Computed values

r2SCAN gives HfZrAgAu (P4mm, #99) an ε_2^inter(0.5 eV) of 7.4, an ε_2^inter(0.75 eV) of 5.9, an ε_2^inter(1 eV) of 15, an ε_2^inter(1.25 eV) of 26, an ε_2^inter(1.5 eV) of 25 and an ε_2^inter(2 eV) of 21.
r2SCAN gives Ba3Rh4Zn2 (C2/m) an ε_2^inter(3 eV) of 14 and an ε_2^inter(5 eV) of 3.5.
r2SCAN gives Y2PtGa3 (Cm) an ε_2^inter(0.5 eV) of 48, an ε_2^inter(0.75 eV) of 40, an ε_2^inter(1 eV) of 34, an ε_2^inter(1.25 eV) of 26, an ε_2^inter(1.5 eV) of 23 and an ε_2^inter(2 eV) of 20.
r2SCAN gives CaAgZn3 (I4mm) an ε_2^inter(3 eV) of 2.9 and an ε_2^inter(5 eV) of 4.1.
r2SCAN gives Ca₆Pt₂Au (Immm, #71) an ε_2^inter(0.5 eV) of 14, an ε_2^inter(0.75 eV) of 19, an ε_2^inter(1 eV) of 26, an ε_2^inter(1.25 eV) of 29, an ε_2^inter(1.5 eV) of 28 and an ε_2^inter(2 eV) of 16.
r2SCAN gives Al3C (R-3m) an ε_2^inter(3 eV) of 20 and an ε_2^inter(5 eV) of 5.5.
r2SCAN predicts that YNiAl (P6̄2m, #189) has an ε_2^inter(0.5 eV) of 48, an ε_2^inter(0.75 eV) of 37, an ε_2^inter(1 eV) of 29, an ε_2^inter(1.25 eV) of 22, an ε_2^inter(1.5 eV) of 15 and an ε_2^inter(2 eV) of 21.
r2SCAN gives Pd₇Ge₂Sb (I4/mmm, #139) an ε_2^inter(0.5 eV) of 45, an ε_2^inter(0.75 eV) of 40, an ε_2^inter(1 eV) of 33, an ε_2^inter(1.25 eV) of 25, an ε_2^inter(1.5 eV) of 20 and an ε_2^inter(2 eV) of 19.